r²SCAN+rVV10 predicts that an F atom (bonded to 2 Ru of the surface) of reacted CF2 (split into CF (on Ru) and F (on Ru)) on 0.25 ML O(hcp)/Ru(0001)-(2×2) (adsorbed at a surface density of 0.99 × 10¹⁴ per cm²) (remark: other products may be lower) has a min. F-Ru bond length (to surface) of 2.08 Å, a maximum F–Ru bond distance to the substrate of 2.22 Å and a height above the topmost non-hydrogen atom of the adsorbate-free surface of 0.5 Å.